Calculated properties

unimolecular decomposition of SbFCl(g) to SbCl(g) and F(g)
functional: CCSD(T)//ωB97X-D3(BJ)
remark: not checked against measurements
bond dissociation energy at 0 K: 4.35 eV

gas-phase dissociation BMe2(O2CH) → BMe2 + O2CH
functional: CCSD(T)//ωB97X-D3(BJ)
remark: not checked against measurements
bond dissociation energy at 0 K: 5.82 eV

the gas-phase dissociation Si(OMe)(OEt) → Si(OEt) + OCH3
functional: PBE0-D3(BJ)//ωB97X-D3(BJ)
remark: not checked against measurements
bond dissociation energy at 0 K: 4.51 eV

unimolecular decomposition of OsS₂(g) to OsS(g) and S(g)
functional: B2GP-PLYP-D3(BJ)//ωB97X-D3(BJ)
remark: not checked against measurements
bond dissociation energy at 0 K: 5.17 eV

unimolecular decomposition of Ti(O)H₂(g) to TiH₂(g) and O(g)
functional: B2GP-PLYP-D3(BJ)//ωB97X-D3(BJ)
remark: not checked against measurements
bond dissociation energy at 0 K: 7.22 eV

gas-phase dissociation InMe2(OiPr) → InMe2 + OiPr
functional: B2GP-PLYP-D3(BJ)//ωB97X-D3(BJ)
remark: not checked against measurements
bond dissociation energy at 0 K: 3.51 eV

MoO → Mo + O (gas phase)
functional: CCSD(T)//ωB97X-D3(BJ)
remark: not checked against measurements; some of this molecule's thresholds have a large triples correction
bond dissociation energy at 0 K: 5.33 eV

PbCl → Pb + Cl (gas phase)
functional: CCSD(T)//ωB97X-D3(BJ)
remark: not checked against measurements; an atom's spin-orbit lowering may be too small
bond dissociation energy at 0 K: 3.23 eV

gas-phase dissociation Ti(OMe)4(OH2) → Ti(OMe)4 + H2O
functional: r2SCAN-D4//ωB97X-D3(BJ)
remark: not checked against measurements
bond dissociation energy at 0 K: 0.35 eV

the gas-phase dissociation ZrBr4 → ZrBr3 + Br
functional: B2GP-PLYP-D3(BJ)//ωB97X-D3(BJ)
remark: not checked against measurements
bond dissociation energy at 0 K: 4.33 eV

the gas-phase dissociation GaHBr2 → GaHBr + Br
functional: CCSD(T)//ωB97X-D3(BJ)
remark: not checked against measurements
bond dissociation energy at 0 K: 3.74 eV

gas-phase dissociation Ru(allyl)Cl(CO)2 → Ru(allyl)Cl(CO) + CO
functional: r2SCAN-D4//ωB97X-D3(BJ)
remark: not checked against measurements
bond dissociation energy at 0 K: 1.34 eV

the gas-phase dissociation SiHClBrI → SiClBrI + H
functional: PBE0-D3(BJ)//ωB97X-D3(BJ)
remark: not checked against measurements
bond dissociation energy at 0 K: 3.50 eV

the gas-phase dissociation SeCl(NMe2) → SeCl + NMe2
functional: PBE0-D3(BJ)//ωB97X-D3(BJ)
remark: not checked against measurements
bond dissociation energy at 0 K: 2.27 eV

gas-phase dissociation Zr(CH2tBu)Cl3 → ZrCl3 + CH2tBu
functional: PBE0-D3(BJ)//ωB97X-D3(BJ)
remark: not checked against measurements
bond dissociation energy at 0 K: 2.84 eV

gas-phase dissociation Al(NMe2)3 → Al(NMe2)2 + NMe2
functional: ωB97M-V//ωB97X-D3(BJ)
remark: not checked against measurements
bond dissociation energy at 0 K: 4.08 eV

gas-phase dissociation Sn(OEt) → Sn + OEt
functional: CCSD(T)//ωB97X-D3(BJ)
remark: not checked against measurements; an atom's spin-orbit lowering may be too small; a structure keeps a stray imaginary mode
bond dissociation energy at 0 K: 3.19 eV

the gas-phase dissociation SiF2ClI → SiF2Cl + I
functional: CCSD(T)//ωB97X-D3(BJ)
remark: not checked against measurements
bond dissociation energy at 0 K: 3.27 eV

unimolecular decomposition of AuF₂(g) to AuF(g) and F(g)
functional: CCSD(T)//ωB97X-D3(BJ)
remark: not checked against measurements; includes a large, rough spin-orbit shift
bond dissociation energy at 0 K: 2.85 eV

the gas-phase dissociation MoCl2(OMe) → MoCl(OMe) + Cl
functional: B2GP-PLYP-D3(BJ)//ωB97X-D3(BJ)
remark: not checked against measurements
bond dissociation energy at 0 K: 4.26 eV

the gas-phase dissociation IrF2Cl → IrF2 + Cl
functional: CCSD(T)//ωB97X-D3(BJ)
remark: not checked against measurements
bond dissociation energy at 0 K: 2.49 eV

the gas-phase dissociation GaMe2(tBu) → GaMe(tBu) + CH3
functional: ωB97M-V//ωB97X-D3(BJ)
remark: not checked against measurements
bond dissociation energy at 0 K: 3.19 eV

the gas-phase dissociation SiEtF3 → SiF3 + C2H5
functional: B2GP-PLYP-D3(BJ)//ωB97X-D3(BJ)
remark: not checked against measurements
bond dissociation energy at 0 K: 4.09 eV

gas-phase dissociation InH2(NHtBu) → InH2 + NHtBu
functional: r2SCAN-D4//ωB97X-D3(BJ)
remark: not checked against measurements
bond dissociation energy at 0 K: 2.80 eV